DFT results

crystal	symmetry	system	method	remark	E_f [eV]
NiPdCoSi6	#156	Pd(Ni)^×, relative to the pure elements, supercell of 36 atoms	DFT (PBEsol)	-	0.60
Al8Cu4La	#71	Al(i)^×, relative to the pure elements, supercell of 26 atoms	r2SCAN meta-GGA	doubtful: a label or description may not fit the structure that was computed	2.76
Al2InScN4	#156	Vac(Al)^× (site 3 of 4), relative to the pure elements, supercell of 48 atoms	r2SCAN meta-GGA	-	8.96
Pb3Zr2TiO9	P3m1	neutral Ti-on-Pb antisite (site 2 of 3), 30-atom cell, from the pure elements	r2SCAN+rVV10	doubtful: it includes the strain energy of another functional's geometry	-0.33